Compound  Symmetry  Functional  Atomic volume [A^3/atom]
orthorhombic GaNb3N6  Amm2  r²SCAN  13.1